Simulation summary

VPd<sub>2</sub>Pt (P4/mmm), biaxially strained by -2.4% in the (100) plane / SevenNet-l3i5 (machine-learned potential) / softest optical mode frequency at q = 0 (negative if unstable) 60.75 cm-1